Computed values

| compound | space group | system | theory | remark | result |
|---|---|---|---|---|---|
| gaseous TaO(NH2)2⁻ | - | anion of: diamidooxotantalum | ωB97M-V//ωB97X-D3(BJ) | - | spin multiplicity of the ground state 1 |
| bulk Cu | Fm-3m | etch reaction Cu(s) + 2 HCl(g) + 2 N2H4(g) → CuCl2(N2H4)2(g) + H2(g) | RPBE//r²SCAN+rVV10 | only r2SCAN+rVV10 has a lab check's verdict | overall reaction energy, normalised to the number of atoms removed -0.63 eV |
| WC-type tantalum nitride | - | H interstitial, in the lowest-energy configuration along its migration path | DFT (PBEsol) | not checked against measurements | V<sub>rel</sub> 2.4 Å³ |
| W native oxide, modeled as a-WO<sub>3</sub> with 4.1 OH/nm² | - | (ethylcyclopentadienyl)(pyrrolyl)ruthenium adsorbed, simulation cell cross-section 1.46 nm² | r²SCAN+rVV10 | not checked against measurements; one patch of a glass that a learned potential made | molecular ΔE<sub>ads</sub> (negative for binding) -1.53 eV |
| Ba<sub>2</sub>Pd | Pnma, #62 | r²SCAN meta-GGA geometry, axes labelled c, a, b from longest to shortest | r²SCAN + SOC | - | areal ballistic conductance for transport normal to the (001) plane 0.138 ×10¹⁵ S/m²; areal ballistic conductance for transport normal to the (100) plane 0.249 ×10¹⁵ S/m²; areal ballistic conductance for transport normal to the (010) plane 0.234 ×10¹⁵ S/m²; areal ballistic conductance for transport normal to the (110) plane 0.252 ×10¹⁵ S/m²; areal ballistic conductance for transport normal to the (101) plane 0.224 ×10¹⁵ S/m²; areal ballistic conductance for transport normal to the (011) plane 0.218 ×10¹⁵ S/m² |
| Rh/Rh(111), single adatom at an A-type step with alternating Rh and Ge edge atoms | - | - | DFT (PBEsol) | the same calculation in r2SCAN+rVV10 missed its lab check on metal adatoms; the added element's arrangement is assumed; one such structure, met by chance | adsorption energy from the free atom, once it has entered or rearranged the surface -6.802 eV |
| gaseous GeHI | - | name: iodogermylene | r²SCAN-D4//ωB97X-D3(BJ) | not checked against measurements; probably a little low, as the bonds to iodine come out too short | electron affinity (vertical) 1.47 eV; vertical detachment energy of the anion 1.71 eV |
| CuAu-ordered GaAlAs<sub>2</sub> | - | Al-site Cd, ordered structure, atoms exchanged with the bulk elements | r²SCAN with HSE06 band edges | not checked against measurements | defect formation energy with E<sub>F</sub> halfway between the VBM and CBM 1.21 eV; stable charge state q at midgap E<sub>F</sub> -1 e |
| reaction acac* → CH3CCHC(CH3)O* + O* on Al-terminated RuAl(100) | - | acac: acetylacetonate | harmonic transition-state theory on optB88-vdW//rev-vdW-DF2 | the same calculation in rev-vdW-DF2 missed its lab check on barriers | log10 of the forward rate constant in s⁻¹ at 200 °C 7.5; log10 of the forward rate constant in s⁻¹ at 300 °C 8.5; log10 of the forward rate constant in s⁻¹ at 400 °C 9.3; log10 of the backward rate constant in site⁻¹ s⁻¹ at 300 °C and unit coverages 5.5 |
| surface reaction CH<sub>3</sub>N* → CH<sub>3</sub>* + N* on the Si-terminated MnP-type RhSi(011) surface (axes b < a < c) | - | - | optB88-vdW//rev-vdW-DF2 | the same calculation in rev-vdW-DF2 missed its lab check | transition-state energy relative to the adsorbed reactant 2.12 eV |
| β-silicon nitride | - | complex of Si-site Al and the H interstitial, spin-1/2 center with charge -1, near-Cs symmetry | r²SCAN on HSE06 geometries | this charge is never the stable one | summed spin population Σρ(Al) 0.00 electrons; summed spin population Σρ(H) 0.78 electrons; summed spin population Σρ(N) 0.22 electrons; summed spin population Σρ(Si) 0.00 electrons |
| AlN(0001), with three F for every four top Al atoms | - | etch step *AlF + *N + HF(g) + H2O(g) → *AlF-F + *N-H + H2O(g) (HF splitting its H-F bond over AlF and N, with H2O as the proton's relay), reactant geometry around one N of the site: r(N-Al) = 1.91, 1.93, 1.94, 1.95 Å, in-plane cell area 1.00 nm² | HSE06-D3(BJ)//r²SCAN+rVV10 | one edge is a state of the slab's back; other bonds change too; the polar slab has an unscreened field; the saddle covers only a later part of the step | theoretical gap between the highest occupied and lowest unoccupied levels of the thin slab at the TS, including surface states 3.87 eV |
| amorphous In-Ga-Zn-O (In:Ga:Zn = 2:1:2) | - | Zn atom (bonded to 4 O; 3.83 Å from the defect) at an O vacancy (charge +2; the missing O was bonded to 3 In; nearest metals In at 2.5 Å, In at 2.5 Å, In at 2.5 Å, In at 3.3 Å and Zn at 3.4 Å) | r2SCAN meta-GGA | not checked against measurements; a learned potential made the glass; includes a lasting rearrangement of the glass; without the cell's charged background, about 0.2 eV higher per unit of positive charge; with the core hole its sign may differ | Zn 1s BE shift (initial state only) vs. mean Zn BE of the defect-free film -0.20 eV; ΔE<sub>B</sub>(Zn 1s, initial state) with respect to the same site in the defect-free cell -0.06 eV |
| wurtzite ZnO with 4.17% uncompensated vacancies on the oxygen sublattice | - | Zn<sub>48</sub>O<sub>46</sub> supercell, zero stress | r2SCAN meta-GGA | the same calculation in r2SCAN+rVV10 missed its lab check | basal-plane high-frequency permittivity ε<sub>∞</sub>,11, 3 ∥ c 4.45; high-frequency relative permittivity ε<sub>∞</sub> along c 4.53 |
| hydroxylated rutile SnO2(110), with 4.7 terminal OH and 4.7 bridging OH per nm², after replacing 7.0 OH per nm² by F | - | removal of one surface atom as SnF4(g), 1.29 nm² cell | RPBE//r²SCAN+rVV10 | not checked against measurements; an upper bound; sensitive to the slab's thickness | minimum removal energy over the sites sampled, any ligands coming from the surface 4.00 eV |
| monoclinic ZrO2 | P21/c | vacancy of Zr, charge -1, spin 1/2, about C1 symmetry, nucleus: Zr with 7 O at 1.92 to 2.75 Å, 2.75 Å from the atom with the most spin | HSE06 hybrid DFT | the state is in doubt; the isotropic part is numerically unsure by about 3 MHz; the isotropic part lacks core polarization | smallest-magnitude principal value of the ⁹¹Zr hyperfine tensor 2.13 MHz; zirconium-91 principal hyperfine coupling (intermediate in magnitude) 2.29 MHz; zirconium-91 principal hyperfine coupling (largest in magnitude) 2.48 MHz |
| the gas-phase reaction GeH3(NMe2) → GeH4 + MeN=CH2 | - | - | transition-state theory on ωB97M(2)//PBE0-D3(BJ) | not checked against measurements | lg(k∞/s⁻¹) at T = 200 °C -23.6; lg(k∞/s⁻¹) at T = 300 °C -17.2; lg(k∞/s⁻¹) at T = 400 °C -12.6 |
| layered hexagonal (held flat) AlN with Lu on 8.33% of the cation sites | - | stress-free, one quasi-random Al44Lu4N48 cell | DFT-LDA | not checked against measurements | energy difference from the wurtzite phase, E − E<sub>wurtzite</sub> 160.8 meV per formula unit |
| fluorinated bixbyite In2O3(111), with 3.4 F per nm² | - | reaction In* + 3 F* + CH3OH(g) → In vacancy + InF2(OCH3)(g) + HF(g) at a top In atom (originally bonded to 3 O and 3 F), 1.78 nm² cell | RPBE//r²SCAN+rVV10 | r2SCAN+rVV10 missed its lab check on which materials etch | overall reaction energy, normalised to the number of atoms removed 4.19 eV |
| amorphous Al2O3 with 7.2 OH per nm² | - | Mo(CO)6 adsorbed on a full inhibitor layer of CF3COOH (bound by CF3COOH + OH* → C2O2F3* + H2O; 3.6 per nm²), 1.11 nm² cell | transition-state theory on HSE06-D3(BJ)//r²SCAN+rVV10 | not checked against measurements; one patch of a glass that a learned potential made; the slab has a lower form; with estimated vibrations | Arrhenius activation energy for molecular desorption (250 °C) 0.42 eV; log10 of the molecular desorption rate constant in s⁻¹ at 150 °C 11.4; log10 of the molecular desorption rate constant in s⁻¹ at 250 °C 12.4; log10 of the molecular desorption rate constant in s⁻¹ at 350 °C 13.0 |
| chromium-doped AlN, hexagonal BN-like polymorph with planarity enforced, 41.7% cation-site doping | - | 0 GPa, Al<sub>28</sub>Cr<sub>20</sub>N<sub>48</sub> quasirandom supercell, single configuration | r²SCAN+rVV10 | not checked against measurements; an electronic state is unsure; a structure has almost no gap, so the k-mesh may be too coarse; sensitive to the k-mesh or electronic state | energy difference from the wurtzite phase, E − E<sub>wurtzite</sub> -4.2 meV per formula unit |
| cyclo[C(CH<sub>3</sub>)(SiI<sub>3</sub>)CHCHCHCH] adsorbate on PtSi(011) with Si termination (axes b < a < c) | - | - | rev-vdW-DF2 | this method missed its lab check | energy of adsorption (negative = exothermic) -1.89 eV; formation energy relative to CH<sub>4</sub>(g), SiH<sub>4</sub>(g), HI(g) and H<sub>2</sub>(g) 2.50 eV |
| vacuum-separated HfO<sub>2</sub> (001) slab containing 6 cation layers and constructed from the monoclinic structure (space group P21/c) | - | 2×1 cell, bare, doped with 2 Y for Hf and 1 O vacancy per 53 Å² cell, dopants in the outermost cation layer | r²SCAN+rVV10 | this method missed its lab check; the doped film is only metastable with the dopants in the middle | Y seg. energy vs. mid-slab position (favourable when negative) -1.151 eV per Y |
| neutral Tc atom interacting with a neutral Tl atom in vacuum | - | collision treated classically, repulsive wall only, lowest state found, as a function of relative translational energy | scalar-relativistic PBE0 | not checked against measurements | momentum transfer cross-section σ<sub>mt</sub> at a collision energy of 100 eV 5.62 Å²; momentum transfer cross-section σ<sub>mt</sub> at a collision energy of 300 eV 3.60 Å²; momentum transfer cross-section σ<sub>mt</sub> at a collision energy of 1000 eV 2.08 Å²; momentum transfer cross-section σ<sub>mt</sub> at a collision energy of 3000 eV 1.17 Å² |
| α-cristobalite SiO2(101) with 4.9 single silanols per nm² | - | reaction O-Si(OEt)3* + H2O → O-Si(OH)(OEt)2* + EtOH (co-reactant's ligand exchange; following O-H* + Si(OEt)4 → O-Si(OEt)3* + EtOH; the grafted Si is bonded to one O of the surface), 1.63 nm² cell | RPBE//r²SCAN+rVV10 | not checked against measurements | adsorption energy of the reactant before it reacts (negative values mean binding) -0.38 eV; energy of reaction between isolated reactants and isolated products -0.13 eV; reaction energy for the lowest-energy site found, between separated reactants and separated products -0.16 eV; reaction energy to the adsorbed product state, referenced to the separated reactants, before desorption 0.35 eV; energy of desorption of the gaseous product -0.48 eV |
| gas-phase ion-pair formation e⁻ + InH2(OiPr) → InH(OiPr)⁺ + H⁻ + e⁻ | - | - | r²SCAN-D4//ωB97X-D3(BJ) | not checked against measurements | 0 K thermochemical limit for the reaction 8.88 eV |
| P42/nmc-phase Hf<sub>0.5</sub>Zr<sub>0.5</sub>O<sub>2</sub> with 12.5% W cation substitution compensated by vacancies on 6.25% of the cation sites | - | 0 GPa, Zr<sub>14</sub>Hf<sub>12</sub>W<sub>4</sub>O<sub>64</sub> quasirandom supercell, single configuration | DFT (PBEsol) | the same calculation in r2SCAN+rVV10 missed its lab check; the polar phase is strongly distorted; the tetragonal cell is distorted, and is tetragonal only on average | energy relative to the polar orthorhombic Pca2_1 phase -4.6 meV per formula unit |
| O interstitial near the amorphous Al<sub>2</sub>O<sub>3</sub>/amorphous InGaZnO<sub>4</sub> interface | - | 2.3 Å into the amorphous Al2O3 from interface 1, bonded to 1 Al + 1 In + 1 O at charge +1, bonded to 2 Al + 1 In at charge -2 | HSE06 hybrid DFT | one site in one model; a metastable level; includes a wider rearrangement of the stack; the defect moves or rebonds away from this site; not converged with the cell's size; this method missed its lab check; includes rebonding | ε<sub>vert</sub>(-1→-2) − E<sub>VBM</sub>(a-InGaZnO<sub>4</sub>) 3.36 eV; lattice relaxation energy following the vertical -1 → -2 transition 1.95 eV; mass-weighted atomic displacement on charge capture or emission, ΔQ (-1/-2) 11.2 amu^½ Å |
| SiO2 on Si(110) | - | Si dangling bond (backed by three Si, a centre of the Pb family) near the interface, 0.9 Å into the Si from interface 1, total charge 0, reaction: Si• + NH3 → Si-NH2 + H | r2SCAN meta-GGA | one path at one site in one model; the released atom ends up bonded, not free; an end point may not be fully relaxed; the path dips below its start; not checked against measurements | reaction energy ΔE<sub>r</sub> (E<sub>FS</sub> − E<sub>IS</sub>) 0.21 eV |
| Nb(110) with a terrace F coverage of 0.8 nm⁻² | - | etch step *NbF4 + *F → NbF5(g) (the Nb is an adatom, and takes F from the terrace), 1.23 nm^2 surface supercell | r²SCAN+rVV10 | not checked against measurements; a higher saddle may lie on the way; other bonds change too | energy barrier 1.17 eV; reverse barrier from the adsorbed products 0.89 eV; overall barrier height with desorption, max(E<sub>j</sub> − E<sub>i</sub>) for state j after state i 4.11 eV |
| gas-phase dissociative electron attachment e⁻ + VCp → V + Cp⁻ | - | - | B2GP-PLYP-D3(BJ)//ωB97X-D3(BJ) | not checked against measurements; a ground state's spin is unsure | 0 K thermochemical limit for the reaction 1.66 eV |
| 4H-silicon carbide | - | complex of a C-on-Si antisite and C-site Cl, 4H polytype, charge +3, Cs symmetry, local vibrational mode: the 2nd highest of 4 | r2SCAN meta-GGA | may lie within the host's longitudinal optical band | Δω<sub>harm</sub> (¹²C→¹³C at defect C) -15.3 cm-1 |